DFT results

Task: estimate the r2SCAN+rVV10 result for Sb2TeSe2 (R3m).
Answer: exfoliation energy 20.9 meV/Å², depth of a free layer's highest filled level below the vacuum's 5.37 eV, net moment of a free layer 0 μB per nm², computed excess of a free layer's least direct gap over its band gap 0.16 eV and computed excess of a free layer's band gap over the crystal's 0.38 eV

Q: What does r2SCAN+rVV10 give for ZnS2 (P63/mmc)?
A: The exfoliation energy is 27.1 meV/Å², the depth of a free layer's highest filled level below the vacuum's is 5.03 eV, the net moment of a free layer is 0 μB per nm², the computed excess of a free layer's least direct gap over its band gap is 0.00 eV and the computed excess of a free layer's band gap over the crystal's is 0.88 eV.

Q: What does rev-vdW-DF2 give for AgNb2Br2F12 (P-1)?
A: The exfoliation energy is 10.0 meV/Å² and the electron affinity of a free layer is 8.39 eV.

Task: estimate the r2SCAN+rVV10 result for HfS2 (P63/mmc).
Answer: exfoliation energy 18.6 meV/Å², depth of a free layer's highest filled level below the vacuum's 7.22 eV, net moment of a free layer 0 μB per nm², computed excess of a free layer's least direct gap over its band gap 0.29 eV and computed excess of a free layer's band gap over the crystal's 0.96 eV